DFT results

MoN (space group P63/mmc), +1.5% [0001] uniaxial strain, lateral dimensions fixed; PBEsol; room-temperature resistivity 16.6 μΩ cm
NaLiSO4 (space group I-4); PBEsol; bulk modulus 37 GPa
CsNaH2I4 (space group I422); r2SCAN; atomic volume 37.6 Å³ per atom
VPd (space group P4/mmm); revTPSS; atomic volume 13.7 Å³ per atom
ZrTiPt2Si2 (space group P-4m2), -3% biaxial strain in the (001) plane; r2SCAN; ε_⊥ (normal to the (001) plane) 3.546 %
PtTeSe (space group P3m1); PBEsol (remark: doubtful: it relaxed to a cell whose proportions differ from the given one's by over 8%); D(E) averaged from about 0.4 eV below to about 0.4 eV above E_F 0.348 states/eV per atom; maximum zone-centre vibrational frequency of the computational cell 188.6 cm-1
HfNb2Ti3N6 (space group P312); r2SCAN; D(E) averaged from about 0.4 eV below to about 0.4 eV above E_F 0.530 states/eV per atom
Sn4TiS4Se6 (space group P3m1); rVV10; minimum optical phonon frequency ω_min at the Γ point (imaginary modes negative) -51.92 cm-1